Calculated properties

Calculations on Me2NNH2 adsorbed on bare Cu(111) (molecularly adsorbed at 1.14 per nm²) with rev-vdW-DF2 (remark: the same calculation in r2SCAN+rVV10 missed its lab check) yield an adsorption energy (negative if bound) of -0.91 eV. Calculations on the reaction [C2H3O2]* + MoOF4 → F* + [C2H3O2]MoOF3 at a full inhibitor layer of acetic acid (bound by AcOH + OH* → C2H3O2* + H2O; 3.4 per nm²), less one molecule per cell, on a-SiO2 with an OH site density of 4.1 sites/nm² (A = 1.45 nm² per cell) with rev-vdW-DF2//r²SCAN+rVV10 (remark: not checked against measurements; from a constrained structure, not a true saddle; one patch of a glass that a learned potential made; the slab has a lower form) yield a transition-state energy (relative to the separated reactants) of -0.22 eV and an activation barrier (from the adsorbed state) of 0.60 eV. Calculations on Br_Si in NiSi(010) (Ni/Si-terminated, site depth 3.3 Å) (b < a < c setting) with r²SCAN+rVV10 on rescaled rev-vdW-DF2 geometries (remark: the same calculation in rev-vdW-DF2 missed its lab check on pure metals) yield a substitution energy (Br taken from gaseous HBr minus ½ H2, Si returned to solid Si) of 3.46 eV and a segregation energy (from the like site 5.0 Å deep, negative if this site is favored) of -0.03 eV. Calculations on the reaction Ru(dmbd)(CO)3 → Ru(dmbd)(CO)2* + CO* (Ru(dmbd)(CO)3 = tricarbonyl(2,3-dimethylbutadiene)ruthenium) at a full inhibitor layer of ethanol (bound by EtOH → C2H5O* + ½ H2; 5.7 per nm²), less one molecule per cell, on clean Ru(0001) surface (A = 1.57 nm² per cell) with r²SCAN+rVV10 (remark: the inhibitors move aside, over an unknown barrier) yield a Bader charge of the reacting C atom at the transition state of 0.70 e. With DFT-r2SCAN, we obtain for the N–vacancy complex (N_O–V_La) in rhombohedral perovskite lanthanum aluminate (charge +2, C1 symmetry, local vibrational mode: the 3rd highest of 3 found about its light atoms) (remark: the structure may be metastable in r2SCAN; further local modes may be missing) a share of the mode's kinetic energy (on an O 1.29 Å from the defect's N) of 0.43, a share of the mode's kinetic energy (on an O 1.28 Å from the defect's N) of 0.43 and a share of the mode's kinetic energy (on the defect's N) of 0.12. Calculations on fluorite CoSi2(110) with one adsorbed H atom per cell (120 Å² surface cell) with DFT-r2SCAN (remark: not checked against measurements; the bare face reconstructs in this cell) yield a fraction of reflected electrons that keep their in-plane wavevector of 0.78 and a fraction of electrons reflected into another band of 0.36. Calculations on the Te–vacancy complex (Te_Si–V_Si) in silicon (Si) (charge -1, spin 1/2, about Cs symmetry, nucleus: Si with 4 Si at 2.36 to 2.37 Å, 6.15 Å from the atom with the most spin, mean of 2 alike) with DD-PBE0 on HSE06 geometries yield a net spin on the atom (in its Voronoi cell) of 0.013 electrons. With DFT-HSE06, we obtain for O_ad on free-standing ML 2H-MoS2 (remark: not checked against measurements) a formation energy when neutral (from O2 gas) of -0.34 eV. Calculations on an isolated pair of neutral V and Cs atoms (lowest electronic state found, relative to the separate atoms) with scalar-relativistic CCSD(T) (remark: not checked against measurements) yield an interaction energy (1.8 Å apart) of 7.841 eV and an interaction energy (2 Å apart) of 3.493 eV. With DFT-r2SCAN, we obtain for an O atom (bonded to 2 Ga and 1 Zn; 3.16 Å from the defect) at an O vacancy (charge 0; the missing O was bonded to 2 Ga and 1 Zn; nearest metals Zn at 1.4 Å, Ga at 1.6 Å, Ga at 2.6 Å, Ga at 3.2 Å and Zn at 3.5 Å) in melt-quenched amorphous InGaZnO4 (quench rate 3 K/ps) (remark: not checked against measurements; a learned potential made the glass; with the core hole its sign may differ) an initial-state O 1s binding-energy shift (relative to its element's mean in the defect-free film) of -0.12 eV and an initial-state O 1s binding-energy shift (relative to the same atom without the defect) of -0.14 eV. With PBE0-D3(BJ), we obtain for the gas-phase reaction In(iPr-amd) + H2O → In(OH) + HiPr-amd (iPr-amd: N,N'-diisopropylacetamidinato) (remark: not checked against measurements) a reaction enthalpy at 298 K of 19.1 kJ/mol and a reaction entropy at 298 K and 1 bar of 23 J/(mol K). Calculations on an O atom (bonded to 3 In and 1 Zn; 2.80 Å from the defect) at interstitial H (charge -1; as a hydroxyl; nearest metals Zn at 2.6 Å, In at 2.7 Å, In at 2.7 Å, In at 2.8 Å and Zn at 3.0 Å) in amorphous In-Ga-Zn oxide (In:Ga:Zn = 2:1:2) with LAK on r²SCAN geometries (remark: such values missed their lab check; a learned potential made the glass; metals trap two of the electrons, and in HSE06 such forms are almost never as stable as charge +1; includes a lasting rearrangement of the glass) yield a quadrupole coupling C_Q of ¹⁷O of 2.64 MHz.